Computed values

Y3MoC3 (yttrium molybdenum carbide) [Cmcm], neutral C monovacancy (VC) (site 2 of 2), pure-element reservoirs, 28-atom supercell by GGA-PBEsol → energy of formation 1.28 eV
V5Ga2Si [Fmmm], neutral Si vacancy, 32-atom cell, from the pure elements by GGA-PBEsol → energy of formation 4.76 eV
Ti4SnTe8 [I-4m2], neutral Ti-on-Te antisite (3-fold site), 26-atom cell, from the pure elements by r²SCAN → energy of formation 3.09 eV
HfPt3S2Se6 [Cm], neutral native Hf interstitial (Hf_i), pure-element reservoirs, 24-atom supercell by rVV10 (remark: doubtful: it relaxed to a cell whose proportions differ from the given one's by over 8%) → energy of formation -1.29 eV
MgCu2O4 (magnesium copper oxide) [Imma], neutral Cu monovacancy (VCu) (4-fold site), pure-element reservoirs, 28-atom supercell by GGA-PBEsol → energy of formation 3.88 eV
Zr-In-Al compound Zr2InAl [P4/mmm], neutral Al-on-In antisite (AlIn), pure-element reservoirs, 32-atom supercell by r2SCAN+D3(BJ) → energy of formation 0.12 eV
GaAl2P2Sb [Imm2], neutral Sb-on-Ga antisite (SbGa), pure-element reservoirs, 30-atom supercell by OFR2 (remark: doubtful: it includes the strain energy of another functional's geometry) → energy of formation 2.02 eV
Au-In-Bi compound Au4In7Bi [P-43m], neutral In monovacancy (VIn) (site 2 of 3), pure-element reservoirs, 24-atom supercell by GGA-PBEsol → energy of formation 1.11 eV
Ir4CuGa3 [I4/mmm], neutral Cu-on-Ga antisite (8-fold site), 32-atom cell, from the pure elements by MS0 (remark: doubtful: it includes the strain energy of another functional's geometry) → energy of formation 1.83 eV
Cd5Sn3Se8 (cadmium tin selenide) [R-3m], neutral Cd monovacancy (VCd) (site 2 of 3), pure-element reservoirs, 32-atom supercell by GAM (remark: doubtful: it includes the strain energy of another functional's geometry) → energy of formation 0.27 eV
RbLi2InCl6 (rubidium lithium indium chloride) [R-3], neutral native In interstitial (In_i), pure-element reservoirs, 30-atom supercell by GGA-PBEsol → energy of formation 1.43 eV
Ti2In2N [R-3m], neutral In-on-Ti antisite, 35-atom cell, from the pure elements by r2SCAN+D3(BJ)-ATM (remark: doubtful: it includes the strain energy of another functional's geometry) → energy of formation 3.29 eV
Y-Co-Ga compound Y2Co2Ga [P4/mbm], neutral Co monovacancy (VCo), pure-element reservoirs, 30-atom supercell by HSE (remark: doubtful: it includes the strain energy of another functional's geometry) → energy of formation -0.20 eV
Sc2AsSb [P63/mmc], neutral interstitial Li atom (Li_i), pure-element reservoirs, 32-atom supercell by r2SCAN+SOC → energy of formation -0.18 eV
Bi2Sb2SeTe5 [C2/m], neutral Bi monovacancy (VBi), pure-element reservoirs, 30-atom supercell by SOGGA11 (remark: doubtful: it includes the strain energy of another functional's geometry) → energy of formation 2.88 eV
Y2Ir4GeSi3 [P-4m2], neutral native Si interstitial (Si_i), pure-element reservoirs, 30-atom supercell by LDA (remark: doubtful: it includes the strain energy of another functional's geometry) → energy of formation 1.48 eV
V-Co-Pd compound V6CoPd [Pm-3], neutral Pd-on-Co antisite (Pd_Co), pure-element reservoirs, 32-atom supercell by r²SCAN → energy of formation -0.11 eV
Pb3SnSeTe3 [Pmm2], neutral native Te interstitial (Te_i), pure-element reservoirs, 32-atom supercell by LDA → energy of formation 1.81 eV
ZnMoO4 (zinc molybdenum oxide) [C2/m], neutral interstitial Kr atom (Kr_i), pure-element reservoirs, 24-atom supercell by PET-MAD-S 1.6 (machine-learned potential) → energy of formation 2.63 eV
Hf6CN2 [P-31m], neutral N monovacancy (VN), pure-element reservoirs, 27-atom supercell by GGA-PBEsol → energy of formation 4.40 eV
Ba3Ti2PbO9 [Amm2], neutral O interstitial, 30-atom cell, from the pure elements by r2SCAN+rVV10 → energy of formation 2.94 eV
Mg5VO6 (magnesium vanadium oxide) [C2/m], neutral Mg monovacancy (v_Mg) (site 1 of 3), pure-element reservoirs, 36-atom supercell by HSE (remark: doubtful: it includes the strain energy of another functional's geometry) → energy of formation 2.63 eV
TaW3Se8 (tantalum tungsten selenide) [Pmm2], neutral Se monovacancy (VSe) (site 3 of 4), pure-element reservoirs, 24-atom supercell by LDA (remark: doubtful: it includes the strain energy of another functional's geometry) → energy of formation 3.12 eV
Fe6AlGe (iron aluminum germanide) [P-6m2], neutral Al-on-Fe antisite (AlFe) (site 2 of 2), pure-element reservoirs, 24-atom supercell by GGA-PBEsol → energy of formation -0.18 eV